- Cs2PdC2 (space group P-3m1): r²SCAN+rVV10 formation enthalpy 0.0 eV/atom
- ZrCuSiAs-type LaZnAsO (space group P4/nmm, tetragonal): r2SCAN total magnetic moment per atom 0.0 μ_B/atom